Formula	Theory	Shortest interatomic distance across the interface [angstrom]	Interface dipole [eV]
cubic CoSi2(111) on α-Li2O(111)	r2SCAN+rVV10	2.68	1.48
Pnma Nb2C(100) on P63/mmc Na3As(10-10)	r2SCAN+rVV10	2.38	2.26